| Compound | Functional | Remark | Result |
|---|---|---|---|
| H2O(ad) + O(ad) → 2 OH(ad) on (321)-oriented Mo | harmonic transition-state theory on rev-vdW-DF2 | this method missed its lab check on barriers; no saddle, as the path falls straight to the products | log10 of the forward rate coefficient in s⁻¹ per surface site at 200 °C, for unit coverages of the reactants 12.7; log10 of the forward rate coefficient in s⁻¹ per surface site at 300 °C, for unit coverages of the reactants 12.5; log10 of the forward rate coefficient in s⁻¹ per surface site at 400 °C, for unit coverages of the reactants 12.3; log₁₀(k_−1/s⁻¹), reverse step, per site with θ = 1 for each reacting adsorbate, T = 300 °C 4.7 |
| elementary step COOH* + * → COH* + O* on Ru(10-11) | harmonic transition-state theory on optB88-vdW//rev-vdW-DF2 | the same calculation in rev-vdW-DF2 missed its lab check on barriers | log₁₀ of the forward rate constant kf (s⁻¹) at 200 °C 6.3; log₁₀ of the forward rate constant kf (s⁻¹) at 300 °C 7.5; log₁₀ of the forward rate constant kf (s⁻¹) at 400 °C 8.3; log₁₀(k_−1/s⁻¹), reverse step, per site with θ = 1 for each reacting adsorbate, T = 300 °C -1.7 |
| reaction Ti(N(CH3)2)2Cp(NH)* → Ti(N(CH3)2)2(Cp)* + NH* on N/Ti-terminated TiN(100) | harmonic transition-state theory on r2SCAN+rVV10//rev-vdW-DF2 | the same calculation in rev-vdW-DF2 missed its lab check on barriers; only an estimate, as no saddle converged | log₁₀ of the forward rate constant kf (s⁻¹) at 200 °C -7.1; log₁₀ of the forward rate constant kf (s⁻¹) at 300 °C -3.7; log₁₀ of the forward rate constant kf (s⁻¹) at 400 °C -1.3; log₁₀(k_−1/s⁻¹), reverse step, per site with θ = 1 for each reacting adsorbate, T = 300 °C 3.6 |
| Al(CH3)2* + TiCl4* -> Al(CH3)2Cl* + TiCl3* on γ-TiAl(110) with Al termination | harmonic transition-state theory on r2SCAN+rVV10//rev-vdW-DF2 | the same calculation in rev-vdW-DF2 missed its lab check on barriers; the energy of spin polarization is rev-vdW-DF2's; only an estimate, as no saddle converged; the slab's lower magnetic state isn't used | log10 of the forward rate coefficient in s⁻¹ per surface site at 200 °C, for unit coverages of the reactants 8.2; log10 of the forward rate coefficient in s⁻¹ per surface site at 300 °C, for unit coverages of the reactants 8.9; log10 of the forward rate coefficient in s⁻¹ per surface site at 400 °C, for unit coverages of the reactants 9.4; log₁₀(k_−1/s⁻¹), reverse step, per site with θ = 1 for each reacting adsorbate, T = 300 °C 9.7 |